With LDA, we obtain for a sheet of YFBr2 an electron affinity of 3.99 eV. With LDA, we obtain for a freestanding sheet of scandium sesquiselenide (No. 166) (number of layers: 1) an electron affinity of 5.11 eV. With HISS, we obtain for a sheet of Sn2S3Se an electron affinity of 5.10 eV. Calculations on a freestanding sheet of thallium(III) oxychloride (No. 59) (number of layers: 1) with vdW-DF3-opt2 yield an electron affinity of 6.52 eV. Calculations on a freestanding sheet of Pt$_{2}$MnSe$_{6}$ with r²SCAN+rVV10 yield an electron affinity of 4.88 eV. Calculations on a freestanding sheet of Mo$_{3}$W$_{2}$Se$_{10}$ (No. 8) (number of layers: 1) with LDA yield an electron affinity of 4.04 eV. Calculations on a (1 1 1)-oriented surface of Mg$_{6}$Si$_{2}$N (No. 225) (film 9.8 angstroms in thickness) with r²SCAN+rVV10 yield an electron affinity of 3.69 eV. Calculations on a freestanding sheet of Mo$_{2}$S$_{3}$Se (No. 26) (3 layers thick) with rVV10 (remark: doubtful) yield an electron affinity of 5.35 eV. With r²SCAN, we obtain for a (11-20)-oriented surface of rhombohedral barium cerium oxide (film 12.5 angstroms in thickness) an electron affinity of 2.91 eV. Calculations on a (0 1 0)-oriented surface of Na$_{3}$BrI$_{2}$ (No. 71) (film 9.4 angstroms in thickness) with rSCAN yield an electron affinity of 1.90 eV. With r²SCAN, we obtain for a (0 1 0)-oriented surface of Al$_{2}$GaP$_{2}$Sb (No. 8) (film 10.0 angstroms in thickness) an electron affinity of 4.34 eV. Calculations on the (11-20) surface of NaGeBiTe3 (P3m1) (8.6 Å film) with HSE yield an electron affinity of 3.40 eV. Calculations on a (1 0 0)-oriented surface of BiCa$_{4}$Te$_{2}$I (No. 139) (film 12.7 angstroms in thickness) with HSE yield an electron affinity of 2.53 eV. Calculations on a (1 0 0)-oriented surface of AuCsH$_{3}$ (No. 139) (film 9.3 angstroms in thickness) with HSEsol yield an electron affinity of 1.94 eV. Calculations on the neutral Pt vacancy in a sheet of Pt$_{3}$MnO$_{8}$ (36-atom supercell) with HSE (remark: not the ground state; doubtful: the run may have ended in a false, metastable or unconverged electronic or spin state) yield an electron affinity of 7.50 eV. With r²SCAN, we obtain for the (100) surface of BaNiO2 (Cmcm) (14.1 Å film) an electron affinity of 2.96 eV.